DFT results

HISS predicts that substitutional nitrogen (N_O) with additional fluorine near the a-SiO₂/a-InGaZnO₄ heterointerface (z = 3.0 Å into amorphous InGaZnO₄, with z = 0 at interface 1) (remark: one site in one model; a metastable level in HSE06; includes a wider rearrangement of the stack; an unsure charge correction; its depth differs with its charge; the same calculation in HSE06 missed its lab check) has a transition level above valence band of amorphous InGaZnO4 (+6/+5) of 2.39 eV and a transition level above valence band of amorphous InGaZnO4 (+3/+2) of 2.31 eV.

DFT (r2SCAN) predicts that an O atom (neighbours Ga at 1.86 Å (which has 4 O), Zn at 2.06 Å (3 O), Zn at 2.09 Å (4 O), In at 2.20 Å (4 O); 6.91 Å from the defect) at an O vacancy (charge +1; the missing O was bonded to 1 In, 1 Ga and 2 Zn; nearest metals Ga at 2.0 Å, In at 2.1 Å, Zn at 2.7 Å, Zn at 2.8 Å and In at 3.3 Å) in amorphous InGaZnO4 of low density (4.75 g/cm³) (remark: not checked against measurements; a learned potential made the glass; this form is never the stable one in HSE06) has an isotropic ¹⁷O hyperfine coupling of -69.7 MHz, a principal ¹⁷O hyperfine value (smallest in size) of -60.2 MHz, a principal ¹⁷O hyperfine value (middle in size) of -60.3 MHz and a principal ¹⁷O hyperfine value (largest in size) of -88.4 MHz.